h-BN [P63/mmc], neutral B vacancy, B-rich | r2SCAN+rVV10 | unrelaxed formation energy E_f 10.77 eV | change in net magnetic moment 1 Bohr magnetons
IrGa2 [No. 63], neutral vacancy on the Ir sublattice, Wyckoff 4c, x = 0, y = 0.15, z = 0.25, iridium-rich | DFT-r2SCAN | unrelaxed formation energy E_f 2.82 eV | change in net magnetic moment 0.0 Bohr magnetons